First-principles data

crystal; system; theory; remark; bond length averaged over the stretching bonds [Å]
Q³ α-cristobalite SiO₂(101) surface (4.9 SiOH nm⁻²); band of the Hf-O stretch of OH bonded to Hf (one mode per cell) at the reacting site before the step O-HfCl2(OH)* + H2O → O-HfCl(OH)2* + HCl (earlier: HfCl4 binds at O-H and loses Cl as HCl, then H2O replaces the grafted group's Cl with OH, releasing HCl), slab model with a cell area of 1.6 nm²; rev-vdW-DF2; -; 2.004
β-Si₃N₄(0001) functionalized with OH at 6.0/nm² and NH at 6.0/nm²; band of the O-H stretch of hydrogen-bonded OH bonded to Si (one mode per cell) at the reacting site after the step O-H* + SiMe3(NMe2) → O-SiMe3* + HNMe2, slab model with a cell area of 1.5 nm²; rev-vdW-DF2; the product may have lower forms; 0.989
amorphous InGaZnO₄ with 6.9 OH/nm²; band of the O-H stretch of hydrogen-bonded OH bonded to Ga and In (one mode per cell) at the reacting site before the step O-SiH2(NHtBu)* + H2O → O-SiH2(OH)* + tBuNH2 (earlier: SiH2(NHtBu)2 binds at O-H and loses NHtBu as tBuNH2), slab model with a cell area of 1.2 nm²; rev-vdW-DF2; one small patch, and a learned potential made the glass; 1.007
hydroxylated α-Al2O3(0001), with 15.3 bridging OH per nm²; "band of the antisymmetric Al-O stretch of O bonded to two Al and Hf (mixed with the skeletal bend at Hf bonded to Cl and three O; 3 modes per cell) at the reacting site after the step O-H* + (O)2HfCl2* → (O)3HfCl* + HCl (earlier: HfCl4 binds at O-H and loses Cl as HCl, then the grafted group loses Cl as HCl to another O-H), 1.4 nm² cell"; PBEsol; the product may have lower forms; 1.830